Simulation summary

Calculations on MnNi$_4$O$_5$ (R$\bar{3}$m, No. 166) with r2SCAN+U yield a density of 6.48 g/cm³ and an energy above competing phases of 7 meV/atom. Calculations on InMg$_2$ (P$\bar{6}$2m, No. 189) with r2SCAN meta-GGA yield a density of 4.00 g/cm³, an energy above competing phases of -7 meV/atom, a cohesive energy of 2.07 eV/atom and a states at Fermi level of 0.32 per eV per atom. With r2SCAN meta-GGA, we obtain for Ir$_2$KP$_2$ (I4/mmm, No. 139) a density of 7.96 g/cm³, an energy above competing phases of -86 meV/atom, a cohesive energy of 5.12 eV/atom and a states at Fermi level of 0.22 per eV per atom. Calculations on Au$_2$BaSe$_2$ (C2/m, No. 12) with r2SCAN meta-GGA yield a density of 8.20 g/cm³. Calculations on YbCuGe (P63/mmc) with r2SCAN meta-GGA yield a density of 8.95 g/cm³, an energy above competing phases of 16 meV/atom, a cohesive energy of 3.88 eV/atom and a states at Fermi level of 1.58 per eV per atom. In experiments on YbCuGe (hexagonal), the density is 9.49 g/cm³ (298 K). With r2SCAN+D4, we obtain for GeH4 (C2221) a density of 2.07 g/cm³. With r2SCAN meta-GGA, we obtain for Ag$_3$Ba$_2$O$_4$Br$_2$ (I4/mmm, No. 139) a density of 5.50 g/cm³, an energy above competing phases of 64 meV/atom, a cohesive energy of 3.75 eV/atom and a states at Fermi level of 0.12 per eV per atom. Calculations on YMgAg2 (Fm-3m) (no spin) with r2SCAN meta-GGA yield a density of 6.47 g/cm³, a cohesive energy of 3.19 eV/atom and a states at Fermi level of 0.654 per eV per atom.